Cd_{Ag} (next to 6 Ag, 3 Co and 3 Ni) in Co5Ni3Ag2 in P3m1 (25% Cd) was studied in TASK, where its electronic DOS in a window of about ±0.4 eV centered on the Fermi energy equals 0.784 states/eV per atom, its spin polarisation in the vicinity of the Fermi level equals -68.68 %, its total spin magnetic moment of the cell equals 22.05 μ_B and its maximum site-projected spin moment equals 1.934 μ_B.

Ir_{Os} in UOs3B2 in P6/mmm (16.7% Ir) was studied in v2-sregTM, where its electronic DOS in a window of about ±0.4 eV centered on the Fermi energy equals 0.652 states/eV per atom, its spin polarisation in the vicinity of the Fermi level equals 32.15 %, its total spin magnetic moment of the cell equals 2.565 μ_B and its maximum site-projected spin moment equals 1.599 μ_B.

Sb substituting for Ge (site 9 of 11) in SnGe11 in P1 (1 in 33) was studied in GFN1-xTB (tight binding), where its electronic DOS in a window of about ±0.4 eV centered on the Fermi energy equals 0.172 states/eV per atom.

Within OFR2, Cu3Al in I4/mmm is found to have an electronic DOS in a window of about ±0.4 eV centered on the Fermi energy of 0.296 states/eV per atom.

Within r2SCAN, neutral V_{Mg} in Mg3ZrIr4 in Im-3m (32-atom cell) (remark: doubtful: the average over energy may be far from the value at the Fermi level itself, and can even change the other way) is found to have an electronic DOS in a window of about ±0.4 eV centered on the Fermi energy of 0.443 states/eV per atom.

Within HSE12s, Ca3Ni2Zn2Sb4 in P-3m1 is found to have an electronic DOS in a window of about ±0.4 eV centered on the Fermi energy of 0.390 states/eV per atom.

TaMo2C2 in C2/m was studied in r2SCAN+rVV10, where its electronic DOS in a window of about ±0.4 eV centered on the Fermi energy equals 0.469 states/eV per atom.

Within SOGGA, B_{C} in Mo2PtC in P-3m1 (1 in 9) is found to have an electronic DOS in a window of about ±0.4 eV centered on the Fermi energy of 0.701 states/eV per atom.